Calculated properties

A sheet of SnSSe [P3m1] (2 layers) was studied in PBE0@PBE, where its theoretical direct band gap equals 2.544 eV.
The (110) surface of BeCoNiGe [F-43m] (3.9 Å film) was studied in GGA-PBE, where its E_vac − EF equals 4.70 eV.
Within PBE+D3(BJ), NbW3Se2S2Te4 [Pm] is found to have a volume of 21.7 A^3/atom.
Si_Al in ordered Sc0.5Al0.5N [R-3m] (site fraction 1/8) was studied in r2SCAN meta-GGA, where its a-axis length equals 3.013 Å, its unit cell dimension c equals 29.77 Å, its average distance from the dopant site to its 6 nearest neighbors equals 2.002 Å and its relative change in volume per atom equals -0.953 %.
CsRbGeF6 [F-43m] was studied in rSCAN, where its volume equals 18.7 A^3/atom.
WTeMo2O12 [I4mm] was studied in GGA-PBE, where its volume equals 14.0 A^3/atom.
A neutral O interstitial in LaGa2 [P6/mmm] (24-atom cell) was studied in GGA-PBEsol, where its displacement d_max of the most displaced host atom equals 0.363 Å.
Within GGA-PBE, B_Sn in zinc-blende SnC (x_B = 12.5%) is found to have an a-axis length of 4.938 Å, an average distance from the dopant site to its 4 nearest neighbors of 1.833 Å and a relative change in volume per atom of -8.100 %.